Zn2SnGeO6 [R3]; rigid-ion Morse (force field); incompressibility 165 GPa
Ca2Au2Pb [P4/mbm], (100) surface, 4.0 Å film; DFT (PBEsol); E_surf 0.9 J m⁻²
H2CoO2 [P-3m1], isolated sheet, 2 layers; r2SCAN+rVV10; spin polarisation of the electronic states near the Fermi level -100 %; largest local magnetic moment (spin contribution) 2.708 μB
pyrite-type CdS2(001) slab, 12.6 Å film; PBE+rVV10L (remark: doubtful: the k-points may have missed a band edge, or a crossing of bands); conduction band minimum below the vacuum level 3.7 eV
PtNiSi [F-43m], (110) surface, 3.9 Å film; DFT (PBEsol); mean nearest-neighbour (NN) spacing 2.349 Å; film thickness measured between the outermost atomic centers 2.005 Å; closest atom–atom distance 2.339 Å
Ga2Al3P5 [Imm2], Ga_Al^0 defect (site 1 of 2), 30-atom cell; DFT (PBEsol); mean outward relaxation of the nearest neighbours around the defect -0.004 Å; largest atomic shift in the host crystal 0.005 Å
K2O (potassium oxide) [P-3]; DFT (PBE); C33 24.79 GPa; C44 9.30 GPa
calcite-type FeBO3 [R-3c], neutral B-on-Fe antisite, 40-atom cell, from the pure elements; DFT (PBEsol); E_form -0.3 eV
ZrSSe [P3m1], sheet, 2 layers; rev-vdW-DF2; mean nearest-neighbour (NN) spacing 2.609 Å; vertical height h between the lowest and highest atoms 9.053 Å; mean layer spacing 6.018 Å
GaFeO3 [R32], Cd_Ga defect, 1 in 8; DFT (PBE) (remark: not the ground state; doubtful); calculated energy separation between the highest filled and lowest empty states 0.000 eV
Sn2TiGeSe8 [P-4], In substituting for Sn, 1 in 4; PBEsol0 (remark: doubtful); total magnetic moment per cell 0.500 μB; largest local magnetic moment (spin contribution) 0.082 μB
NiAg, slab cut parallel to the (110) plane, about 8 Å thick, with Cu for the outermost Ag; DFT (PBEsol); mean nearest-neighbour (NN) spacing 2.450 Å; vertical height h between the lowest and highest atoms 6.347 Å; substituent–host nearest-neighbor distance in the film 2.355 Å
CoNiSi2(100) slab [Pmn21], 7.8 Å film; PET-OMat-S (machine-learned potential); E_surf 1.9 J m⁻²
BPS4 (boron thiophosphate) [I-4], Ge_B defect, 1 in 5; DFT (r2SCAN); lattice parameter along the a axis 5.409 Å; lattice parameter c 8.272 Å; average bond length at the dopant site (4 nearest neighbors) 2.370 Å; change in cell volume per atom 5.804 %
Al5P2As3(100) slab [I-4m2], 5.9 Å film; DFT (r2SCAN); mean nearest-neighbour (NN) spacing 2.388 Å; film thickness measured between the outermost atomic centers 4.440 Å; closest atom–atom distance 2.331 Å
TiSi (titanium monosilicide) [Cmmm], Nb_Ti defect, 1 in 16; DFT (r2SCAN); substitution energy 0.4 eV